Task: estimate the r²SCAN result for Ca2Rh5InGa2 in P4/mbm, tetragonal.
Answer: perceptual lightness L* 77, a* value 1, b* value 8 and CIELAB chroma C* 8

Q: What does r2SCAN+rVV10 give for Ca4YSe5 in I4/mmm, tetragonal?
A: The perceptual lightness L* is 40, the a* value is 0.00, the b* value is -11 and the CIELAB chroma C* is 11.

Q: What does r²SCAN give for Ir5In6 in Immm?
A: The perceptual lightness L* is 75, the a* value is 3, the b* value is 4 and the CIELAB chroma C* is 5.

Q: What does r²SCAN give for LaPd2Al9 in I41/amd, tetragonal?
A: The perceptual lightness L* is 84, the a* value is 2, the b* value is 1 and the CIELAB chroma C* is 2.

Task: estimate the r²SCAN result for Zr2Ni2Bi in P4/mbm, tetragonal.
Answer: perceptual lightness L* 78, a* value 2, b* value -2 and CIELAB chroma C* 3

Q: What does r2SCAN+rVV10 give for Sn2Se2S in Cmc21?
A: The perceptual lightness L* is 71, the a* value is -2, the b* value is -7 and the CIELAB chroma C* is 7.

Q: What does r2SCAN+rVV10 give for NaHgSb in P63mc, hexagonal?
A: The perceptual lightness L* is 77, the a* value is -1, the b* value is -4 and the CIELAB chroma C* is 4.

Q: What does r²SCAN give for Mn2VSi in Fm-3m, cubic?
A: The perceptual lightness L* is 80, the a* value is 3, the b* value is -5 and the CIELAB chroma C* is 6.

Task: estimate the r²SCAN result for BaPd5Ga3 in Cmcm, orthorhombic.
Answer: perceptual lightness L* 81, a* value -1, b* value 4 and CIELAB chroma C* 5

Q: What does r²SCAN give for Sr4Pt2Cu in R-3m, rhombohedral?
A: The perceptual lightness L* is 74, the a* value is -4, the b* value is 2 and the CIELAB chroma C* is 5.

Task: estimate the r²SCAN result for MnPdGe in P-62m, hexagonal.
Answer: perceptual lightness L* 76, a* value 2, b* value 2 and CIELAB chroma C* 3

Task: estimate the r²SCAN result for LaRh2GaAs in P4/nmm, tetragonal.
Answer: perceptual lightness L* 73, a* value 1, b* value -2 and CIELAB chroma C* 2